crystal & case & theory & remark & result \\
\hline
polycrystalline C54 TiSi2 interconnect line with a 1 nm nonconducting liner & trench twice as deep as wide, 295 K, diffuse walls, no grain boundaries & LAK + a Boltzmann-Landauer line model & not checked against measurements; some of the line model's inputs missed their lab checks & resistance per length (12 nm wide trench) 824 Ω/μm \\
polycrystalline fluorite CoSi2 interconnect line with a 2 nm nonconducting liner & aspect ratio 2, 295 K, diffuse walls, grain length = line width & PBEsol + a Boltzmann-Landauer line model & not checked against measurements; some of the line model's inputs missed their lab checks; the grain boundaries' resistance may not be converged; a grain boundary is taken without spin, though a magnetic state lies lower; the grain boundaries' resistance may depend on the cell & resistance per length (10 nm wide trench) 5170 Ω/μm; resistance per length (15 nm wide trench) 1130 Ω/μm; resistance per length (20 nm wide trench) 438 Ω/μm; resistance per length (50 nm wide trench) 33.3 Ω/μm \\